Ir (iridium) (Fm-3m, no. 225), (111) cleavage through a layer of substitutional Mn on Ir sites, Mn coverage 3.91 atoms nm⁻² or 1 per 4 primitive 1×1 cells, no net cell charge, cleavage through a 2.22 Å interlayer gap | r2SCAN (remark: not checked against measurements) | change in the rigid work of separation per Mn atom (from the pure crystal's): -0.04 eV | peak traction (in rigid separation): 40.4 GPa | relative change in the peak traction (from the pure crystal's): -4.8 %